formula; system; theory; remark; result
a free-standing (-111) film of 6 cation layers cut from monoclinic (P21/c) Hf0.5Zr0.5O2; Hf and Zr in alternate planes, bare, doped with 2 La for Hf and 1 O vacancy per 44 Å² cell, dopants in the middle layers; one-shot HSE06 on r2SCAN+rVV10 orbitals and geometries; not checked against measurements; solution energy (taking up hexagonal La2O3 and giving off monoclinic HfO2) 0.987 eV per La
a free-standing (100) film of 6 cation layers cut from polar orthorhombic (Pca21) HfO2; polar axis c, 1×2 cell, bare, doped with 2 La for Hf and 1 O vacancy per 51 Å² cell, dopants in the outermost cation layer; LDA on r2SCAN+rVV10 geometries; "not checked against measurements; the doped film is only metastable"; "solution energy (taking up hexagonal La2O3 and giving off monoclinic HfO2) -0.650 eV per La; change on doping in the vacuum-level step (face near the dopants minus far face) -2.03 eV"
free-standing (100) slab of polar orthorhombic (Pca21) ZrO₂ with 6 cation layers; polar axis c, 1×2 cell, bare, doped with 1 La for Zr and 1 interstitial H per 51 Å² cell, dopants in the middle layers; one-shot HSE06 on r2SCAN+rVV10 orbitals and geometries; not checked against measurements; solution energy (taking up hexagonal La2O3 and H2O and giving off monoclinic ZrO2) 0.567 eV per La